Calculated properties

Task: estimate the r²SCAN result for PdCuZn2 (space group Fm-3m, #225).
Answer: width of the hyperbolic range of photon energy 0.00 eV, chroma C* 32, lightness L* 93, redness a* 0.00, yellowness b* 32 and least plasma energy over polarisations 9.17 eV

Q: What does r²SCAN give for Ba2Pd4Sb2Te (space group P-3m1, #164)?
A: The width of the hyperbolic range of photon energy is 0.44 eV, the chroma C* is 11, the lightness L* is 67, the redness a* is 7, the yellowness b* is 8 and the least plasma energy over polarisations is 0.36 eV.

Task: estimate the r²SCAN+rVV10 result for Cs2Au (space group I4/mmm).
Answer: width of the hyperbolic range of photon energy 0.00 eV, chroma C* 35, lightness L* 26, redness a* 32, yellowness b* -15 and least plasma energy over polarisations 1.79 eV

Task: estimate the r²SCAN result for SrAuCd (space group Pnma, #62).
Answer: width of the hyperbolic range of photon energy 0.00 eV, chroma C* 2, lightness L* 81, redness a* 1, yellowness b* 2 and least plasma energy over polarisations 3.68 eV

Task: estimate the r²SCAN result for Sc2Zr2OsPt3 (space group Pn-3m, #224).
Answer: width of the hyperbolic range of photon energy 0.00 eV, chroma C* 7, lightness L* 73, redness a* 1, yellowness b* 7 and least plasma energy over polarisations 5.18 eV

Task: estimate the r²SCAN result for LiPdSb (space group F-43m).
Answer: width of the hyperbolic range of photon energy 0.00 eV, chroma C* 32, lightness L* 92, redness a* -6, yellowness b* 32 and least plasma energy over polarisations 7.23 eV

Q: What does r²SCAN give for YScSe2 (space group R3m, #160)?
A: The width of the hyperbolic range of photon energy is 0.00 eV, the chroma C* is 34, the lightness L* is 65, the redness a* is 12, the yellowness b* is 32 and the least plasma energy over polarisations is 1.46 eV.

Task: estimate the r²SCAN result for BaMo2N4 (space group P6322, #182).
Answer: width of the hyperbolic range of photon energy 0.02 eV, chroma C* 25, lightness L* 55, redness a* 23, yellowness b* 8 and least plasma energy over polarisations 1.87 eV

Task: estimate the r²SCAN result for PdGe (space group P213).
Answer: width of the hyperbolic range of photon energy 0.00 eV, chroma C* 2, lightness L* 84, redness a* -1, yellowness b* 1 and least plasma energy over polarisations 2.75 eV

Task: estimate the r²SCAN result for Ti3N3IF2 (space group Pmmm, #47).
Answer: width of the hyperbolic range of photon energy 0.93 eV, chroma C* 9, lightness L* 64, redness a* 7, yellowness b* 5 and least plasma energy over polarisations 0.05 eV

Task: estimate the r²SCAN+rVV10 result for RhSb (space group Pnma, #62).
Answer: width of the hyperbolic range of photon energy 0.00 eV, chroma C* 7, lightness L* 76, redness a* -1, yellowness b* 7 and least plasma energy over polarisations 3.42 eV

Q: What does r²SCAN+rVV10 give for PdPtTe4 (space group P2/m, #10)?
A: The width of the hyperbolic range of photon energy is 0.00 eV, the chroma C* is 2, the lightness L* is 87, the redness a* is -1, the yellowness b* is 2 and the least plasma energy over polarisations is 4.11 eV.

Task: estimate the r²SCAN+rVV10 result for PdTeSe (space group P-3m1).
Answer: width of the hyperbolic range of photon energy 0.00 eV, chroma C* 2, lightness L* 90, redness a* -1, yellowness b* 2 and least plasma energy over polarisations 4.82 eV

Q: What does r²SCAN give for YCu2Sn2 (space group P4/nmm, #129)?
A: The width of the hyperbolic range of photon energy is 0.00 eV, the chroma C* is 3, the lightness L* is 80, the redness a* is -3, the yellowness b* is 1 and the least plasma energy over polarisations is 4.09 eV.

Task: estimate the r²SCAN result for TaSb2 (space group C2/m, #12).
Answer: width of the hyperbolic range of photon energy 0.00 eV, chroma C* 2, lightness L* 75, redness a* 1, yellowness b* -1 and share of sunlight that a flat surface absorbs 52 %

Task: estimate the r²SCAN result for CaRhPdGe2 (space group I-4m2, #119).
Answer: width of the hyperbolic range of photon energy 0.00 eV, chroma C* 12, lightness L* 75, redness a* -1, yellowness b* 12 and least plasma energy over polarisations 4.16 eV

Q: What does r²SCAN give for Li2PtAl (space group F-43m)?
A: The width of the hyperbolic range of photon energy is 0.00 eV, the chroma C* is 7, the lightness L* is 90, the redness a* is 1, the yellowness b* is 7 and the least plasma energy over polarisations is 7.56 eV.

Task: estimate the r²SCAN result for Ni3Zn2Si4 (space group P-3m1, #164).
Answer: width of the hyperbolic range of photon energy 0.00 eV, chroma C* 15, lightness L* 68, redness a* 13, yellowness b* -8 and least plasma energy over polarisations 5.16 eV

Task: estimate the r²SCAN result for Ba3CaIr2O9 (space group P-3m1, #164).
Answer: width of the hyperbolic range of photon energy 0.32 eV, lightness L* 52, redness a* -4, least plasma energy over polarisations 0.91 eV, share of sunlight that a flat surface absorbs 78 % and transmittance of daylight through a film 10 nm thick 73 %

Q: What does r²SCAN give for AgSn4As4P (space group R-3m, #166)?
A: The width of the hyperbolic range of photon energy is 0.00 eV, the chroma C* is 5, the lightness L* is 85, the redness a* is 0.00, the yellowness b* is -5 and the least plasma energy over polarisations is 4.99 eV.

Q: What does r²SCAN+rVV10 give for K2TiNiH6 (space group P4/mmm, #123)?
A: The width of the hyperbolic range of photon energy is 0.99 eV, the chroma C* is 6, the lightness L* is 55, the redness a* is 2, the yellowness b* is 5 and the least plasma energy over polarisations is 0.93 eV.

Task: estimate the r²SCAN result for Ca3Ni6RuB2 (space group R-3m, #166).
Answer: width of the hyperbolic range of photon energy 0.00 eV, chroma C* 6, lightness L* 78, redness a* 4, yellowness b* 4 and least plasma energy over polarisations 2.57 eV

Q: What does r²SCAN give for C16 Zr2Ni (space group I4/mcm)?
A: The width of the hyperbolic range of photon energy is 0.00 eV, the chroma C* is 8, the lightness L* is 83, the redness a* is -1, the yellowness b* is 7 and the least plasma energy over polarisations is 2.67 eV.

Task: estimate the r²SCAN result for MoNiSi (space group Pnma, #62).
Answer: width of the hyperbolic range of photon energy 0.00 eV, chroma C* 4, lightness L* 78, redness a* -1, yellowness b* 4 and least plasma energy over polarisations 1.66 eV

Task: estimate the r²SCAN result for YMgSn (space group I4/mmm, #139).
Answer: width of the hyperbolic range of photon energy 0.00 eV, chroma C* 4, lightness L* 74, redness a* -2, yellowness b* 3 and least plasma energy over polarisations 2.10 eV

Q: What does r²SCAN+rVV10 give for LiSrBi2I (space group P4/nmm, #129)?
A: The width of the hyperbolic range of photon energy is 1.37 eV, the chroma C* is 14, the lightness L* is 83, the redness a* is -1, the yellowness b* is 14 and the least plasma energy over polarisations is 0.35 eV.

Task: estimate the r²SCAN result for Zr3In2Pb3C2 (space group R-3m, #166).
Answer: width of the hyperbolic range of photon energy 0.00 eV, chroma C* 2, lightness L* 85, redness a* -2, yellowness b* 0.00 and least plasma energy over polarisations 2.60 eV

Task: estimate the r²SCAN result for CaAu2Si2 (space group I4/mmm, #139).
Answer: width of the hyperbolic range of photon energy 0.00 eV, lightness L* 71, least plasma energy over polarisations 5.48 eV and plasmonic quality −ε1/ε2 at 633 nm 0.00

Task: estimate the r²SCAN result for SrTl2Pb (space group P4/mmm, #123).
Answer: width of the hyperbolic range of photon energy 0.00 eV, chroma C* 3, lightness L* 91, redness a* -2, yellowness b* 2 and least plasma energy over polarisations 6.80 eV

Task: estimate the r²SCAN result for khatyrkite (CuAl2).
Answer: width of the hyperbolic range of photon energy 0.00 eV, chroma C* 4, lightness L* 88, redness a* -2, yellowness b* -3 and least plasma energy over polarisations 8.53 eV

Task: estimate the r²SCAN result for CaRh2Si2 (space group I4/mmm, #139).
Answer: width of the hyperbolic range of photon energy 0.00 eV, chroma C* 9, lightness L* 75, redness a* 0.00, yellowness b* 9 and least plasma energy over polarisations 4.15 eV

Q: What does r²SCAN give for ZrRu3C (space group Pm-3m, #221)?
A: The width of the hyperbolic range of photon energy is 0.00 eV, the chroma C* is 7, the lightness L* is 76, the redness a* is 1, the yellowness b* is -6 and the least plasma energy over polarisations is 4.19 eV.